First-principles data

PBEsol predicts that the Cd₂Sr (110) surface (Imma, no. 74) (film thickness 4.3 Å) has a specific surface energy of 0.7 J/m^2.

r2SCAN predicts that the Mo₂WTa₃ (110) surface (P4/mmm, no. 123) (film thickness 9.0 Å) has a specific surface energy of 2.9 J/m^2.

r2SCAN predicts that the Cu₃Ni₄ (100) surface (I4/mmm, no. 139) (film thickness 3.7 Å) has a specific surface energy of 2.2 J/m^2.

r2SCAN+D4 gives the GaLiSi₂O₆ (001) surface (C2/c, no. 15) (film thickness 9.9 Å) a specific surface energy of 1.7 J/m^2.

PBEsol gives the Al₂Ga₃N₂As₃ (112̄0) surface (R3m, no. 160) (film thickness 5.5 Å) a specific surface energy of 0.5 J/m^2.

r2SCAN gives the (100) surface of In2PAs (Pmn21) (4.2 Å film) a specific surface energy of 0.5 J/m^2.

r2SCAN+SOC gives the Ga₂PdY₂ (010) surface (C2/m, no. 12) (film thickness 8.6 Å) (remark: doubtful: it includes the strain energy of another functional's geometry) a specific surface energy of 1.4 J/m^2.

HSE06 predicts that the Hg₃STe₂ (100) surface (Imm2, no. 44) (film thickness 4.5 Å) (remark: doubtful: it includes the strain energy of another functional's geometry) has a specific surface energy of 0.1 J/m^2.